{"formula": "Ti3AlC(100)/WTe2(001)", "xc": "r2SCAN+rVV10", "work of separation [J/m²]": 1.04, "shortest distance across [Å]": 2.83, "contact potential [eV]": -1.10}